ωB97M-V//ωB97X-D3(BJ) gives the gas-phase dissociative ionization e⁻ + SnH3(OSiMe3) → SnH3⁺ + OSiMe3 + 2 e⁻ (remark: not checked against measurements) a thermodynamic threshold energy at 0 K of 11.59 eV. CCSD(T)//ωB97X-D3(BJ) predicts that the gas-phase dissociative ionization e⁻ + PHMe → PMe + H⁺ + 2 e⁻ (remark: not checked against measurements) has a thermodynamic threshold energy at 0 K of 16.77 eV. ωB97M-V//ωB97X-D3(BJ) predicts that the gas-phase dissociative electron attachment e⁻ + RuI(CO)2 → Ru(CO)2⁻ + I (remark: not checked against measurements) has a thermodynamic threshold energy at 0 K of 1.63 eV. r²SCAN-D4//ωB97X-D3(BJ) gives the gas-phase dissociative ionization e⁻ + Ti(NEt2) → Ti⁺ + NEt2 + 2 e⁻ (remark: not checked against measurements; a ground state's spin is unsure) a thermodynamic threshold energy at 0 K of 9.59 eV. ωB97M-V//ωB97X-D3(BJ) predicts that the gas-phase dissociative electron attachment e⁻ + HfCl(NMe2)3 → HfCl(NMe2)2⁻ + NMe2 (remark: not checked against measurements) has a thermodynamic threshold energy at 0 K of 3.76 eV. B2GP-PLYP-D3(BJ)//ωB97X-D3(BJ) gives the gas-phase ion-pair formation e⁻ + nOctSH → CH3CH2CH2CH2CH2CH2CH2CHSH⁺ + H⁻ + e⁻ (parent molecule: 1-octanethiol) (remark: not checked against measurements) a thermodynamic threshold energy at 0 K of 9.97 eV. r²SCAN-D4//ωB97X-D3(BJ) predicts that the process TaO(NH2)2(g) + e⁻ → Ta(NH2)2(g) + O⁺(g) + 2e⁻ (remark: not checked against measurements) has a thermodynamic threshold energy at 0 K of 22.19 eV. r²SCAN-D4//ωB97X-D3(BJ) gives the gas-phase dissociative ionization e⁻ + Ta(NEtMe)3 → Ta(NEtMe)2 + NEtMe⁺ (rearranged) + 2 e⁻ (remark: not checked against measurements) a thermodynamic threshold energy at 0 K of 8.80 eV. CCSD(T)//ωB97X-D3(BJ) predicts that the reaction Cu(NH2)(g) + e⁻ → Cu⁻(g) + NH2(g) (remark: not checked against measurements) has a thermodynamic threshold energy at 0 K of 1.42 eV. CCSD(T)//ωB97X-D3(BJ) predicts that the gas-phase dissociative ionization e⁻ + SiCpF → SiF + Cp⁺ + 2 e⁻ (remark: not checked against measurements) has a thermodynamic threshold energy at 0 K of 11.66 eV. CCSD(T)//ωB97X-D3(BJ) predicts that the gas-phase dissociative electron attachment e⁻ + IrO(OH)2 → Ir(OH)2 + O⁻ (remark: not checked against measurements; includes a large, rough spin-orbit shift; a ground state's spin is unsure) has a thermodynamic threshold energy at 0 K of 3.41 eV. PBE0-D3(BJ)//ωB97X-D3(BJ) gives the gas-phase electron-impact dissociative ionization e + Mo(CO)5(N2) → Mo(CO)5⁺ + N2 + 2e (remark: not checked against measurements) a thermodynamic threshold energy at 0 K of 9.18 eV. CCSD(T)//ωB97X-D3(BJ) gives the AlBr2 + Cl⁻ channel of DEA to gaseous AlClBr2 (remark: not checked against measurements) a thermodynamic threshold energy at 0 K of 1.38 eV. ωB97M-V//ωB97X-D3(BJ) gives dissociative ionization of gaseous RuCl(OH) by electron impact to give RuCl + OH⁺ + 2 e⁻ (remark: not checked against measurements) a thermodynamic threshold energy at 0 K of 16.60 eV. r²SCAN-D4//ωB97X-D3(BJ) gives the gas-phase dissociative ionization e⁻ + Nb(NtBu)Cl2 → NbCl2 + NtBu⁺ (rearranged) + 2 e⁻ (remark: not checked against measurements) a thermodynamic threshold energy at 0 K of 11.19 eV. PBE0-D3(BJ)//ωB97X-D3(BJ) gives the CrCl2 + O⁻ channel of DEA to gaseous CrOCl2 (remark: not checked against measurements) a thermodynamic threshold energy at 0 K of 3.09 eV. r²SCAN-D4//ωB97X-D3(BJ) gives the gas-phase ion-pair formation e⁻ + CuCp(C2H4) → CuCp⁻ + C2H4⁺ + e⁻ (remark: not checked against measurements; a structure keeps a stray imaginary mode) a thermodynamic threshold energy at 0 K of 11.34 eV. B2GP-PLYP-D3(BJ)//ωB97X-D3(BJ) predicts that the gas-phase ion-pair formation e⁻ + SnMeCl2 → SnCl2⁻ + CH3⁺ + e⁻ (remark: not checked against measurements) has a thermodynamic threshold energy at 0 K of 9.08 eV. r²SCAN-D4//ωB97X-D3(BJ) predicts that the process CF3CH2CH3(g) + e⁻ → CH3CH2CF2(g) + F⁺(g) + 2e⁻ (parent molecule: 1,1,1-trifluoropropane) has a thermodynamic threshold energy at 0 K of 22.82 eV. PBE0-D3(BJ)//ωB97X-D3(BJ) predicts that the gas-phase dissociative ionization e⁻ + C2HF5 → CF3CHF + F⁺ + 2 e⁻ (parent molecule: pentafluoroethane) has a thermodynamic threshold energy at 0 K of 22.31 eV. r²SCAN-D4//ωB97X-D3(BJ) gives the HfCl(NH2) + Cl⁻ channel of DEA to gaseous HfCl2(NH2) (remark: not checked against measurements; the spin-orbit correction may lower a closed shell slightly too much) a thermodynamic threshold energy at 0 K of 1.93 eV. CCSD(T)//ωB97X-D3(BJ) gives the gas-phase dissociative ionization e⁻ + AlMe3(AsH3) → AlMe2(AsH3)⁺ + CH3 + 2 e⁻ (remark: not checked against measurements) a thermodynamic threshold energy at 0 K of 8.84 eV. r²SCAN-D4//ωB97X-D3(BJ) predicts that dissociative electron attachment to gas-phase NbCl4 yielding NbCl3⁻ + Cl (remark: not checked against measurements) has a thermodynamic threshold energy at 0 K of 2.23 eV. CCSD(T)//ωB97X-D3(BJ) predicts that the gas-phase dissociative electron attachment e⁻ + SiCpH2 → SiCpH + H⁻ (remark: not checked against measurements) has a thermodynamic threshold energy at 0 K of 1.49 eV. PBE0-D3(BJ)//ωB97X-D3(BJ) gives the gas-phase dissociative ionization e⁻ + tmeda → (CH3)2NCHCH2N(CH3)2 + H⁺ + 2 e⁻ (parent molecule: tetramethylethylenediamine) a thermodynamic threshold energy at 0 K of 17.23 eV. r²SCAN-D4//ωB97X-D3(BJ) gives gas-phase dissociative attachment (e + AlCl2(SH) → SH⁻ + AlCl2) (remark: not checked against measurements) a thermodynamic threshold energy at 0 K of 1.65 eV. B2GP-PLYP-D3(BJ)//ωB97X-D3(BJ) gives the gas-phase dissociative ionization e⁻ + MoCpF2 → MoCpF + F⁺ + 2 e⁻ (remark: not checked against measurements; a ground state's spin is unsure) a thermodynamic threshold energy at 0 K of 22.06 eV. CCSD(T)//ωB97X-D3(BJ) predicts that the gas-phase dissociative ionization e⁻ + PH2Me → PHMe⁺ + H + 2 e⁻ (remark: not checked against measurements) has a thermodynamic threshold energy at 0 K of 12.12 eV. r²SCAN-D4//ωB97X-D3(BJ) gives dissociative electron attachment to gas-phase HCOCl yielding HCO⁻ + Cl (remark: not checked against measurements) a thermodynamic threshold energy at 0 K of 3.36 eV. B2GP-PLYP-D3(BJ)//ωB97X-D3(BJ) gives the gas-phase dissociative ionization e⁻ + GaMe2(NEt2) → GaMe2⁺ + NEt2 + 2 e⁻ (remark: not checked against measurements) a thermodynamic threshold energy at 0 K of 9.34 eV. ωB97M-V//ωB97X-D3(BJ) gives the gas-phase dissociative ionization e⁻ + iPrNH2 → NHiPr⁺ (rearranged) + H + 2 e⁻ (parent molecule: isopropylamine) a thermodynamic threshold energy at 0 K of 9.00 eV. ωB97M-V//ωB97X-D3(BJ) gives the process SeCl3(g) + e⁻ → SeCl2(g) + Cl⁺(g) + 2e⁻ (remark: not checked against measurements) a thermodynamic threshold energy at 0 K of 14.00 eV.